DFT results

1. FeAl6(221) surface (Cmcm), without spin polarization: DFT-r2SCAN WF 4.4 eV
2. TiNbB4 (Immm): DFT-r2SCAN magnetic moment per atom 0.0 μB per atom
3. HfTaC2 (R-3m): Meep, on r2SCAN polarization extinction ratio (PER) of the wire grid at 193 nm 27.1 dB, wire-grid polarizer transmittance at 193 nm 29 %
4. ErFe2Co2B(112) surface (Cmm2): DFT-r2SCAN E_surf 2.3 J m⁻²